Calculated properties

Q: What does rigid-ion Morse (force field) give for Ba2TiSnO6 [Fm-3m]?
A: The compression modulus is 159 GPa.

Task: estimate the PET-OMat-S (machine-learned potential) result for ordered Zr₀.₂₅Ti₀.₇₅O₂ [Immm].
Answer: volume 11 A^3/atom

Q: What does revPBE give for a 2D sheet of TiVSnS₆?
A: The density of states within about 0.2 eV of the Fermi energy is 0.460 states/eV per atom.

Task: estimate the DFT-PBEsol result for SnGe₂N₄ [Imma] (biaxial ε∥ = +1%, (001) plane).
Answer: electron effective mass 0.15 mₑ

Task: estimate the DFT-PBEsol result for NaRhPtBi [F4̄3m].
Answer: density of states within about 0.2 eV of the Fermi energy 0.890 states/eV per atom and average electron speed at the Fermi level 2.635 10⁵ m/s

Q: What does DFT-PBE give for HfZrGeSiO₈ [I4̄] (uniaxially strained by +1.5% along [100])?
A: The calculated VBM–CBM gap is 3.9 eV.

Q: What does MACE-MPA-0 (machine-learned potential) give for NaLiTaNbO6 [R3]?
A: The volume is 12 A^3/atom.

Task: estimate the DFT-PBEsol result for VWN₂ [Imm2] (uniaxially strained by -1% along [100]).
Answer: volume 9 A^3/atom

Task: estimate the DFT-PBEsol result for Li2PbSn [P4/mmm] (-1.5% uniaxial strain along [110]) (remark: doubtful: the k-mesh, or the interpolation on it, may be too coarse).
Answer: density of states within about 0.2 eV of the Fermi energy 0.397 states/eV per atom and average electron speed at the Fermi level 9.780 10⁵ m/s

Q: What does HSE06@PBE give for a 2D sheet of Ge₄NH₄Br (remark: doubtful)?
A: The electron affinity is 3.0 eV.

Q: What does LAK give for FePO3 [R3m] (-1.5% biaxial strain in the (0001) plane)?
A: The highest spin moment of any atom is 4.061 Bohr magnetons.

Q: What does DFT-PBEsol give for 27R-SiC (biaxial ε∥ = +1%, (0001) plane)?
A: The calculated VBM–CBM gap is 1.9 eV.
Experimentally, unstrained SiC (4H, P63mc) has a band gap of 3.26 eV (indirect).

Task: estimate the DFT-PBE result for CoNi₃Si₈ [Cmmm] (+3% axial strain along [001] at fixed cross-section).
Answer: density of states within about 0.4 eV of the Fermi energy 0.235 states/eV per atom, ΔE vs. the undeformed cell 9.212 meV per atom and tension-positive uniaxial stress 7.078 GPa

Task: estimate the DFT-PBEsol result for a 2D sheet of AlSe (lattice parameters set to GaSe values).
Answer: IP 5.9 eV

Q: What does DFT-PBEsol give for chalcopyrite ZnSiP2 [I-42d] (on the lattice of ZnGeP2)?
A: The harmonic mean of the directional hole effective masses is 0.257 mₑ.
Experiment gives unstrained ZnSiP2 (I-42d) a hole mass of 0.4 m_e.

Q: What does PBE0@PBE give for Ge₂SiN₄ [P2₁/m] (biaxial ε∥ = +1.5%, (001) plane)?
A: The calculated smallest valence-to-conduction band gap at the same k-point is 5.084 eV.